hydrogen interstitial defect in a-In-W-O, In/W = 5/1 (165-atom model no. 2) was studied in DD-PBE0 + transition-state theory with r2SCAN prefactors (remark: a learned potential made the glass; the activation energy is too high, to judge by measurements on In-Ga-Zn oxides), where its E$_{a}$(D) of the defect (q = +1, 100–400 °C) equals 1.66 eV and its base-10 logarithm of the diffusivity prefactor D$_{0}$ in cm²/s in the +1 charge state, 100–400 °C equals -1.1.